DFT results

Calculations on ringwoodite (magnesium orthosilicate) (under biaxial strain of -3% in the (001) plane, other dimensions fixed) with DFT-PBEsol yield an effective mass of electrons of 0.41 m₀. Calculations on Cd₂SnSiO₆ (space group R3, rhombohedral) with AM05 yield an effective mass of electrons of 0.21 m₀. With DFT-r2SCAN, we obtain for double perovskite BYNO (+1.5% (001) biaxial strain) (remark: doubtful) an effective mass of electrons of 0.74 m₀. Calculations on InGa₂AlAs₄ (space group Cm, monoclinic) with DFT (LDA) yield an effective mass of electrons of 0.04 m₀. Calculations on Al₃B₅N₈ (space group Pmm2, orthorhombic) (P = 2 GPa) with GLLB-SC yield an effective mass of electrons of 0.57 m₀. Calculations on NaBiTi2O6 (space group P4mm) (+0.5% biaxial strain in the (001) plane) with DFT (LDA) (remark: doubtful) yield an effective mass of electrons of 0.78 m₀. With WC, we obtain for Ni2TiO4 (space group Fd-3m) an effective mass of electrons of 2.58 m₀. Calculations on GaAl3AsSb3 (space group Cm) (-1% biaxial strain in the (100) plane) with GLLB-SC yield an effective mass of electrons of 0.10 m₀. With DFT-PBE, we obtain for ScAlN₂ (space group R3̄m, rhombohedral) (+2% (112̄0) biaxial strain) (remark: doubtful) an effective mass of electrons of 0.39 m₀. With mBJ, we obtain for HfZr₂TiO₈ (space group Pmm2, orthorhombic) (remark: doubtful) an effective mass of electrons of 1.97 m₀. Calculations on tetragonal barium titanate (space group P4mm, tetragonal) (at the lattice parameters of PbTiO₃) with DFT-PBEsol yield an effective mass of electrons of 0.59 m₀. Measurements on unstrained BaTiO3 (P4mm) find an electron mass of 6.5 m_e. With r2SCAN+D3(BJ), we obtain for Sn2Pt2S7Se (space group Cm) (-3% uniaxial strain along [100]) an effective mass of electrons of 0.49 m₀.